Simulation summary

crystal; system; functional; remark; result
CH2CCHC(ads) → CH2C(ads) + CHC(ads) on O-covered Ir(111), initial O coverage 3.9 atoms nm⁻²; 1.03 nm² cell; r2SCAN+rVV10//rev-vdW-DF2; the same calculation in rev-vdW-DF2 missed its lab check on clean surfaces' barriers; "activation energy from the adsorbed reactant 1.48 eV; E_a,rev (from separately adsorbed products) 1.03 eV; ΔΔE_TS (covered − clean, each vs. gas phase) 0.34 eV"
*HCHO → *HCO + *H on CH3*-precovered Ru(0001), 5.9 CH3* nm⁻²; 1.02 nm² cell; r2SCAN+rVV10//rev-vdW-DF2; the same calculation in rev-vdW-DF2 missed its lab check on clean surfaces' barriers; "activation energy from the adsorbed reactant 0.14 eV; ΔΔE_TS (covered − clean, each vs. gas phase) 0.36 eV"
the reaction NH3* → NH2* + H* on Mo(321) precovered with 2.4 (Cp) per nm²; 1.67 nm² cell; optB88-vdW//rev-vdW-DF2; "the same calculation in rev-vdW-DF2 missed its lab check on clean surfaces' barriers; the layer has a lower arrangement that the search missed"; activation energy from the adsorbed reactant 0.75 eV
elementary step CH3OH* → CH3O* + H* on Cl-covered Rh(211) with 5.6 preadsorbed Cl atoms per nm²; 1.07 nm² cell; optB88-vdW//rev-vdW-DF2; the same calculation in rev-vdW-DF2 missed its lab check on clean surfaces' barriers; "activation energy from the adsorbed reactant 0.99 eV; E_a,rev (from separately adsorbed products) 0.60 eV; ΔΔE_TS (covered − clean, each vs. gas phase) 0.43 eV"